Computed values

PBEsol predicts that the (100) surface of W2MoSi6 (space group C2/m) (7.8 Å film) has an electronic DOS in a window of about ±0.2 eV centered on the Fermi energy of 0.606 states/eV per atom.

LDA (VWN) gives TiNbSi2(010) (space group Immm) (9.1 Å slab) (remark: doubtful: it includes the strain energy of another functional's geometry) a surface energy σ of 1.59 J/m^2.

HSE06 gives InSb(110) (11.4 Å slab) an ionization potential (IP) of 4.89 eV. In the lab, it shows an ionisation energy of 4.77 eV (single crystal, (110) face, photoelectric threshold).

PBEsol predicts that Sn substituting for Sc (site 2 of 2) in Sc2InAlO6 (space group R3) (1 in 8) has an a-axis length of 5.256 angstrom, a unit-cell parameter c of 13.99 angstrom, a mean dopant-site bond length (CN = 6) of 2.222 angstrom and a relative change in volume per atom of 1.159 %.

LDA predicts that the (001) surface of B20 CoSi (space group P213) (8.8 Å film) has a workfunction of 4.73 eV. Measurements on CoSi (P213) find a work function of 4.87 eV (polycrystal).

WC gives GeSnC2(11-20) (space group R3m) (6.8 Å slab) (remark: doubtful: it includes the strain energy of another functional's geometry) a surface energy σ of 0.93 J/m^2.

PBEsol predicts that Sn_As (site 1 of 2) in Al5P3As2 (space group R3m) (site fraction 1/8) has a substitution energy of 2.28 eV.

PBE predicts that ZrTiSi2(010) (space group Pmc21) (10.4 Å slab) has an average nearest-neighbor distance of 2.525 angstrom, a separation of the film's two opposite outermost atomic planes of 9.321 angstrom and a separation of the closest pair of atoms of 2.387 angstrom.

PBE predicts that ZrTiN2(110) (space group P4/mmm) (6.7 Å slab) has an average nearest-neighbor distance of 2.152 angstrom, a separation of the film's two opposite outermost atomic planes of 4.638 angstrom and a separation of the closest pair of atoms of 2.010 angstrom.

r2SCAN gives As substituting for C in Ti3C2F (space group P-4m2) (1 in 8) a substitution energy of 0.68 eV.

AM05 gives H_i^0 in cubic Co3O4 (cell size N_atoms = 28) (remark: doubtful) a net spin magnetic moment per cell of 0.977 Bohr magnetons and a maximum local spin moment of 2.107 Bohr magnetons.

PET-OMat-S (machine-learned potential) predicts that a vanadium-on-Zr substitution in ZrWS4 (space group P-6m2) (site fraction 1/4) (remark: doubtful: it includes the strain energy of another functional's geometry) has a substitution energy of 1.21 eV.